First-principles data

crystal; symmetry; case; functional; remark; surface energy [J/m^2]
La₄N₂SSe₂(010) surface; C2/m; film 8.0 angstroms in thickness; r2SCAN; -; 0.97
Mg2Pb2SnS5; R3m; (11-20) surface, 5.9 Å film; PBEsol; -; 0.61
YTi2Co2; I4/mmm; (100) surface, 4.1 Å film; BEEF-vdW; doubtful: it includes the strain energy of another functional's geometry; 1.76
Ta₅Cr(010) surface; Cmmm; film 13.6 angstroms in thickness; HISS+SOC; doubtful: it includes the strain energy of another functional's geometry; 2.78
Ti2WMoC4; C2/m; (010) surface, 6.1 Å film; PBEsol; -; 3.31
MgCu2GeSe4; I-42m; (100) surface, 8.6 Å film; PET-OMat-S (machine-learned potential); -; 0.70
AuGa(112̄0) surface; P6₃/mmc; film 9.6 angstroms in thickness; HSE06; doubtful: it includes the strain energy of another functional's geometry; 0.86
V3W3Cr2; Immm; (010) surface, 4.3 Å film; GAM; doubtful: it includes the strain energy of another functional's geometry; 3.68